Calculated properties

With DFT-r2SCAN, we obtain for monoclinic PtV2O6 (platinum vanadium oxide) in No. 15 a modulus of rigidity (G) of 26 GPa and a Young's modulus of 69 GPa.

With r²SCAN+rVV10, we obtain for monoclinic BiSc2SbO8 in No. 3 a modulus of rigidity (G) of 78 GPa and a Young's modulus of 203 GPa.

Calculations on rhombohedral CsLa2Y2Te5 (cesium lanthanum yttrium telluride) in No. 166 with r²SCAN+rVV10 yield a modulus of rigidity (G) of 22 GPa and a Young's modulus of 57 GPa.

Calculations on spinel magnesium cobaltite with r²SCAN+U yield a modulus of rigidity (G) of 86 GPa and a Young's modulus of 228 GPa.